formula; space group; case; functional; remark; result
Cd2 S5 Se1 Zn4; P1, #1; +3% [001] uniaxial strain; DFT (PBEsol); -; atomic volume 21.6 Å³/atom
Ge2 Pd6 Si1; P-62m, #189; -; DFT (PBEsol); -; "density of states within about 0.2 eV of the Fermi energy 0.227 states/eV per atom; isotropic shear modulus μ (Hill approximation) 54.73 GPa; Young's modulus E in the Hill approximation 149.7 GPa; elastic modulus C11 259.8 GPa; elastic modulus C12 163.0 GPa; elastic modulus C13 167.2 GPa"
L12 FePt3; Pm-3m; +1.6% biaxial strain in the (001) plane, other dimensions held; PBEsol+DMFT; not the ground state; "maximum dynamically screened moment of a d shell in the paramagnetic state 2.958 μB; instantaneous d-shell moment (maximum over sites) 3.086 μB"
Mg2Zn2SeTe3; P-4m2; +1.5% shear strain between [100] and [001]; DFT (PBEsol); without LO-TO splitting; maximum zone-center phonon frequency (no LO-TO splitting) 308 cm⁻¹
HgGaAlTe2SSe; P1; -; optB86b-vdW; doubtful; conduction-band effective mass 0.18 m_e
Ti3Cu; Pm-3n; -; DFT (PBEsol); -; "density of states within about 0.2 eV of the Fermi energy 1.243 states/eV per atom; isotropic shear modulus μ (Hill approximation) 58.68 GPa; Young's modulus E in the Hill approximation 153.7 GPa; elastic modulus C11 237.9 GPa; elastic modulus C12 83.04 GPa; elastic modulus C44 48.67 GPa"
ordered In0.25Ga0.75Sb0.5As0.5; P3m1, #156; -; PET-OMat-S (machine-learned potential); -; "isotropic shear modulus μ (Hill approximation) 28.10 GPa; Young's modulus E in the Hill approximation 70.46 GPa; elastic modulus C11 87.47 GPa; elastic modulus C12 34.26 GPa; elastic modulus C13 19.95 GPa; elastic modulus C33 106.3 GPa"
Bi1 Mo1 N3; Pmc2_1, #26; constrained to the YMoN3 lattice; DFT (PBEsol); without LO-TO splitting; maximum zone-center phonon frequency (no LO-TO splitting) 915 cm⁻¹